crystal	system	method	remark	F_restoring on H2O at t = 11.8 fs [eV/Å]	F_restoring on H2O at t = 26.8 fs [eV/Å]	F_restoring on H2O at t = 43.3 fs [eV/Å]	F_restoring on H2O at t = 64.3 fs [eV/Å]	F_restoring on H2O at t = 89.8 fs [eV/Å]
hydroxylated monoclinic HfO2(001), with 7.6 bridging OH per nm², then modified (added HCl: 5.7 per nm²)	recoil ejection of H2O from the surface, kick along the outward normal to the group H2O as a whole, which has 1 O-Hf bond to the surface and whose O lies 1.14 Å below the highest atom, 1.06 nm² cell at 0 K, one trajectory after a recoil of 1.915 eV	r²SCAN molecular dynamics	may be off, as the trajectory didn't conserve energy well	1.22	0.81	0.43	0.30	0.22